compound; system; theory; remark; initial-state Zn 1s core-level shift (CLS) from the mean Zn binding energy in the defect-free film [eV]; initial-state zinc 1s core-electron binding energy minus that of the same atom without the defect [eV]
a-In–Ga–Zn–O with cation ratio In:Ga:Zn = 2:1:3; "Zn atom (bonded to 5 O; 3.43 Å from the defect) at an O vacancy holding one H (charge +1; as H on metal; the missing O was bonded to 1 In, 1 Ga and 2 Zn; nearest metals Zn at 1.8 Å, Zn at 1.9 Å, In at 2.2 Å, Ga at 2.3 Å and Zn at 3.4 Å)"; r²SCAN; "not checked against measurements; a learned potential made the glass; without the cell's charged background, about 0.2 eV higher per unit of positive charge; with the core hole its sign may differ"; 0.10; 0.21
amorphous Ga-Zn-O with Ga:Zn = 1:5; "Zn atom (bonded to 4 O; 3.74 Å from the defect) at an O vacancy (charge 0; the missing O was bonded to 1 Ga and 3 Zn; nearest metals Zn at 1.5 Å, Zn at 1.6 Å, Zn at 1.6 Å, Ga at 2.6 Å and Zn at 3.2 Å)"; r²SCAN; "not checked against measurements; a learned potential made the glass; with the core hole its sign may differ"; 0.17; -0.02